Calculations on LaAg₂BiO₂Se₂ (P4mm, no. 99) with r2SCAN+SOC (remark: The undoped crystal's own electrons and holes change the coefficient by 10 μV/K or more up to 10¹⁸ per cm³ at 600 K and up to 10²⁰ at 900 K, and the second set's often at heavier doping and lower temperature too. Those values, of which some even have their sign reversed, hang on the gap, and on giving electrons and holes the same relaxation time. r2SCAN usually makes a gap too narrow. HSE06 gives these bands a gap of 0.92 eV) yield a S_undoped(300 K) with DOS scattering of -912 μV/K, a S_undoped(600 K) with DOS scattering of -441 μV/K and a S_undoped(900 K) with DOS scattering of -285 μV/K.